DFT results

Crystal	Symmetry	Case	Theory	Remark	Result
Ta5Si3	Fmmm	Ni substituting for Si (9-fold site), 1 in 12	r2SCAN	-	density of states within about 0.4 eV of the Fermi level 0.291 states/eV per atom
TiFe₄Au	F-43m, No. 216	-	LDA	doubtful	density of states within about 0.4 eV of the Fermi level 1.098 states/eV per atom; spin polarisation near the Fermi level -24.18 %; largest spin moment on one atom 1.855 μB
Mg2MnIr5B2	P4/mbm	neutral Mn-on-Mg antisite, 40-atom cell	r2SCAN	not the ground state	density of states within about 0.4 eV of the Fermi level 0.364 states/eV per atom; spin polarisation near the Fermi level 30.95 %; net spin moment of the cell 17.39 μB; largest spin moment on one atom 4.055 μB
NbW₃S₂Se₆	Imm2, No. 44	neutral Se on the W site (next to 4 S and 2 Se), 24-atom cell	M11-L	-	density of states within about 0.4 eV of the Fermi level 0.174 states/eV per atom
Hf5Te8	C2/m	I substituting for Te (site 1 of 3), 1 in 16	r2SCAN	-	density of states within about 0.4 eV of the Fermi level 0.472 states/eV per atom
YSi₃	I4/mmm, No. 139	Hf substituting for Y (site 1 of 2), 25% Hf	r2SCAN	-	density of states within about 0.4 eV of the Fermi level 0.387 states/eV per atom
Sn₂Ge₇C₃	Cm, No. 8	P substituting for C (site 2 of 3), 1 in 9	HSE03	-	density of states within about 0.4 eV of the Fermi level 0.076 states/eV per atom
YTaGe	I4/mmm, No. 139	Hf substituting for Ta, 1 in 10	r2SCAN	-	density of states within about 0.4 eV of the Fermi level 0.828 states/eV per atom
ordered Sn₀.₅Ge₀.₂Si₀.₃	Imm2, No. 44	neutral missing Ge atom (site 1 of 2), 30-atom cell	LDA	-	density of states within about 0.4 eV of the Fermi level 0.228 states/eV per atom
Ti₆N	P-31m, No. 162	-	PBEsol	-	density of states within about 0.4 eV of the Fermi level 0.965 states/eV per atom
AgAl₂Te₄	P-42m, No. 111	neutral N interstitial defect, 28-atom cell	r2SCAN+SOC	-	density of states within about 0.4 eV of the Fermi level 0.344 states/eV per atom
Pt₅SnSb	P4/mmm, No. 123	-	WC	-	density of states within about 0.4 eV of the Fermi level 0.395 states/eV per atom
TiFe₂Al₅	I4/mmm, No. 139	Ge substituting for Al (13-fold site), 1 in 20	HSE06	doubtful: the cells may differ in a second way, such as a distortion that only some of them made, so their differences needn't come from the stated change	density of states within about 0.4 eV of the Fermi level 0.252 states/eV per atom; spin polarisation near the Fermi level -4.62 %; net spin moment of the cell 19.49 μB; largest spin moment on one atom 2.877 μB
Ca₃YNi₈	Cm, No. 8	neutral Ca on the Ni site (site 2 of 4), 36-atom cell	r2SCAN+rVV10	-	density of states within about 0.4 eV of the Fermi level 0.734 states/eV per atom
Ca₂Pd₃Sn₂	R3m, No. 160	neutral missing Ca atom (13-fold site), 28-atom cell	HSE12	doubtful: the cell, or its vacuum, may be too small for this result	density of states within about 0.4 eV of the Fermi level 0.386 states/eV per atom
CaPt2AlGe	P4/nmm	-	r2SCAN+SOC	-	density of states within about 0.4 eV of the Fermi level 0.500 states/eV per atom